Simulation summary

formula  method  remark  log10 of the forward rate constant in s⁻¹ at 200 °C, per site at unit coverages  log10 of the forward rate constant in s⁻¹ at 300 °C, per site at unit coverages  log10 of the forward rate constant in s⁻¹ at 400 °C, per site at unit coverages
the reaction Al(CH3CH(CH2)CH3)2* + RuF5* → Al(CH3CH(CH2)CH3)2F* + RuF4* on Al-terminated RuAl(100)  harmonic transition-state theory on r2SCAN+rVV10//rev-vdW-DF2  the same calculation in rev-vdW-DF2 missed its lab check on barriers; a lower minimum lies just before the saddle; only an estimate, as no saddle converged  10.5  11.0  11.3